First-principles data

1. Sn2LaGe in P4/mmm, tetragonal: r²SCAN n(La 5d) per atom summed over filled states 2.4, occupied La 5d band centre relative to EF -3.06 eV, n(La 4f) per atom summed over filled states 0.2, occupied La 4f band centre relative to EF -1.23 eV, n(Sn 5s) per atom summed over filled states 1.5, occupied Sn 5s band centre relative to EF -7.09 eV
2. PtNiO4 in Cmmm, orthorhombic: r²SCAN+U n(Ni 3d) per atom summed over filled states 8.1, occupied Ni 3d band centre relative to EF -3.22 eV, n(Pt 5d) per atom summed over filled states 7.2, occupied Pt 5d band centre relative to EF -4.95 eV, n(O 2p) per atom summed over filled states 4.9, occupied O 2p band centre relative to EF -3.63 eV
3. Hf2Rh in I4/mmm: r²SCAN n(Hf 5d) per atom summed over filled states 3.0, occupied Hf 5d band centre relative to EF -1.98 eV, n(Rh 4d) per atom summed over filled states 8.3, occupied Rh 4d band centre relative to EF -3.17 eV
4. Co2CdCsCl8 in P-1, triclinic: r²SCAN+U+rVV10 n(Cs 5p) per atom summed over filled states 6.0, normalized first moment of the occupied Cs 5p projected density of states about the VBM -6.17 eV, n(Cd 4d) per atom summed over filled states 10, normalized first moment of the occupied Cd 4d projected density of states about the VBM -7.00 eV, n(Co 3d) per atom summed over filled states 7.1, normalized first moment of the occupied Co 3d projected density of states about the VBM -3.52 eV